{"compound": "Ti5MnGa2", "space_group": "I4/mmm, #139", "method": "DFT-r2SCAN", "resistivity times mean free path along worst axis [×10⁻¹⁶ Ω m²]": 29.6, "spin polarisation of current [%]": 22}
{"compound": "LaNi2Ga", "space_group": "R-3m, #166", "method": "DFT-r2SCAN", "resistivity times mean free path along worst axis [×10⁻¹⁶ Ω m²]": 16.2}
{"compound": "LaY2Bi3", "space_group": "P-3m1, #164", "method": "r²SCAN+rVV10", "resistivity times mean free path along worst axis [×10⁻¹⁶ Ω m²]": 93.5}
{"compound": "Ag2BiO3", "space_group": "Pnna", "method": "DFT-r2SCAN", "resistivity times mean free path along worst axis [×10⁻¹⁶ Ω m²]": 350}
{"compound": "Ta2W4Mo", "space_group": "R-3m", "method": "DFT-r2SCAN", "resistivity times mean free path along worst axis [×10⁻¹⁶ Ω m²]": 12.9}
{"compound": "Ca4RhZn3", "space_group": "Pmm2", "method": "DFT-r2SCAN", "resistivity times mean free path along worst axis [×10⁻¹⁶ Ω m²]": 31.3}
{"compound": "Am2Ge", "space_group": "P-62m, #189", "method": "DFT-r2SCAN", "resistivity times mean free path along worst axis [×10⁻¹⁶ Ω m²]": 84.4, "spin polarisation of current [%]": 38}
{"compound": "Ta6CoSn2", "space_group": "P-62m, #189", "method": "DFT-r2SCAN", "resistivity times mean free path along worst axis [×10⁻¹⁶ Ω m²]": 32.3}
{"compound": "LaPdPb", "space_group": "P-62m, #189", "method": "DFT-r2SCAN", "resistivity times mean free path along worst axis [×10⁻¹⁶ Ω m²]": 60.6}
{"compound": "DyNi2B2C", "space_group": "I4/mmm", "method": "DFT-r2SCAN", "resistivity times mean free path along worst axis [×10⁻¹⁶ Ω m²]": 12.1}
{"compound": "La2ZnGe3", "space_group": "Fmmm", "method": "DFT-r2SCAN", "resistivity times mean free path along worst axis [×10⁻¹⁶ Ω m²]": 42.7}
{"compound": "Y4CoB14", "space_group": "P4/mnc, #128", "method": "DFT-r2SCAN", "resistivity times mean free path along worst axis [×10⁻¹⁶ Ω m²]": 27.0}